r2SCAN+rVV10 gives a Pt adatom on Ir(100) a ΔE for adatom–surface atom exchange of 0.623 eV.